Crystal & Symmetry & System & Functional & Computed band gap E$_g$ [eV] \\
\hline
In$_2$GaPSb$_2$ & #44 & at the lattice parameters of In$_2$AlPSb$_2$ & GGA-PBE & 0.00 \\
ordered MgGe$_{0.5}$Si$_{0.5}$N$_2$ & #7 & -0.75% axial strain in the [010] direction & GGA-PBE & 3.34 \\
TaNb$_2$VO$_{10}$ & #81 & - & GGA-PBEsol & 2.09 \\
Mg$_4$TiN$_4$ & #215 & - & GW (G0W0 from PBE) & 3.21 \\
ordered Cd$_{0.5}$Hg$_{0.5}$S$_{0.5}$Se$_{0.5}$ & #160 & uniaxially strained by -1.5% along [0001], zero transverse strain & HSE & 0.48 \\
Hf$_3$NbN$_4$ & #221 & - & rev-vdW-DF2 & 0.00 \\
CdHf$_3$O$_4$H$_6$ & #225 & at a pressure of 12 GPa & GGA-PBEsol & 2.09 \\
Y$_2$PCl$_3$ & #123 & - & rSCAN & 0.00 \\